Simulation summary

According to G₀W₀@r2SCAN, with the vacuum from r2SCAN, the (001) facet of YTa₂NbO₆ (space group Cmcm) has an IP (G0W0) of 3.35 eV and an EA (G0W0) of 1.14 eV.